DFT results

| Crystal | Symmetry | Method | Result |
|---|---|---|---|
| kozyrevskite (Cu4O(AsO4)2) | - | r2SCAN | me* along b 3.6 m0; a-axis electron effective mass 15 m0 |
| rhombohedral SrSnF6 | R-3 | r2SCAN | electron effective mass in the ab plane 0.74 m0; me* along c 0.73 m0 |
| rhombohedral Rb2CeTe3O12 | R-3m | r2SCAN | electron effective mass in the ab plane 1.6 m0; me* along c 1.8 m0 |
| Rb2CrCl3F | Immm | r2SCAN+U+rVV10 | me* along b 2.1 m0; a-axis electron effective mass 2.8 m0; me* along c 9.8 m0 |